DFT results

crystal; symmetry; system; method; remark; result; measured
4Hb-TaS2; P63/mmc; -1.5% uniaxial strain along [1-100]; rev-vdW-DF2; -; calculated E_gap 0.00 eV; -
orthorhombic Fe2BC3; Fmm2; -; DFT (r2SCAN); -; "DOS near E_F (about ±0.4 eV) 0.334 states/eV per atom; spin polarization near the Fermi level -55.14 %; maximum site-projected spin moment 2.766 μ_B"; -
Cs2AgCoCl6; P-3m1; on the lattice of Rb2AgCoCl6; DFT (r2SCAN); -; "Hill shear modulus 6.10 GPa; Young's modulus E in the Hill approximation 16.18 GPa; elastic tensor component C11 39.19 GPa; elastic tensor component C12 12.93 GPa; elastic tensor component C13 0.88 GPa"; -
hexagonal HgSe (mercury(II) selenide); P63/mmc; -; hybrid DFT (HSE06); doubtful: it includes the strain energy of another functional's geometry; E_form -0.19 eV/atom; HgSe (α, F-43m): formation enthalpy -57.011 kJ/mol (298 K)
trigonal IrCo2TiSi5; P3m1; -; SevenNet-0 (machine-learned potential); -; cell volume per atom 14.2 A^3/atom; -
In3GaAl2As5P; Cm; -; DFT (PBEsol); -; "hole effective mass m_h* harmonically averaged over directions 0.105 m0; optical transition energy (median) 3.620 eV"; -
tetragonal Mg3BN3 (magnesium boronitride); P4/mmm; uniaxial strain ∥ [001]: +1%; evGW0@r²SCAN; -; calculated smallest direct gap 2.318 eV; -
rhombohedral AgPtF6; R-3; initial space group P-1; SevenNet-l3i5 (machine-learned potential); -; E_form -1.33 eV/atom; -
orthorhombic V6ZrHfGe4; Amm2; +2.4% equibiaxial strain in (001), other strain components zero; DFT (PBEsol); -; "energy difference ΔE with respect to the unstrained lattice 19.21 meV/atom; mean in-plane stress σ_∥ (positive = tensile) 8.048 GPa"; -
orthorhombic KO (dipotassium peroxide); Cmce; +1.5% [100] uniaxial strain, lateral dimensions fixed; DFT (PBEsol); -; electron effective mass 0.98 m0; -
Sn2Te3; P1; +1% biaxial strain in the (001) plane; PET-OMat-S (machine-learned potential); -; cell volume per atom 34.8 A^3/atom; -
trigonal MnMgBr6; P312; -; DFT (PBEsol); -; E_form -0.95 eV/atom; -
hexagonal BaGe3O4; P-62c; +2.4% equibiaxial strain in (10-10), other strain components zero; WC; -; calculated E_gap 2.14 eV; -
tetragonal Ru4WV5; P4/mmm; -; optPBE-vdW; -; DOS near E_F (about ±0.2 eV) 1.332 states/eV per atom; -
trigonal Ni2Mo3Nb4; P-3m1; lattice fixed to that of Nb4Mo3Ru2; DFT (r2SCAN); -; "mean nearest-neighbour distance 2.669 Å; Ni-site bond length averaged over the 8 nearest neighbours 2.753 Å"; -
cubic InCo7; Fm-3m; at p = 2.5 GPa; DFT (r2SCAN); -; "DOS near E_F (about ±0.2 eV) 0.793 states/eV per atom; spin polarization near the Fermi level -66.94 %; maximum site-projected spin moment 1.949 μ_B"; -
trigonal BiSrCsBr6; P-31c; -; DFT (r2SCAN); -; cell volume per atom 45.1 A^3/atom; -
Ti4WCo; Cmmm; -; DFT (PBEsol); -; E_form -0.09 eV/atom; -
orthorhombic InHg2AgS4; Pmn21; -; DFT (r2SCAN); -; calculated E_gap 0.37 eV; -
ZrW2SeS5; Cm; -; HSE12; -; calculated E_gap 0.00 eV; -
trigonal RhBaSbO6; P-31c; lattice fixed to that of BaRhBiO6; MS0; -; total magnetic moment per atom 0.22 μB/atom; -
NaLiNb2S4; P-3m1; -; PET-OMat-S (machine-learned potential); -; B_0 76 GPa; -
trigonal SnHf2S4Se2; P3m1; -; SevenNet-l3i5+D3(BJ) (machine-learned potential); -; lowest zone-center optical phonon frequency (negative if imaginary) 21.51 1/cm; -
orthorhombic NiTa; Pmma; -; hybrid DFT (HSE06); -; cell volume per atom 14.0 A^3/atom; -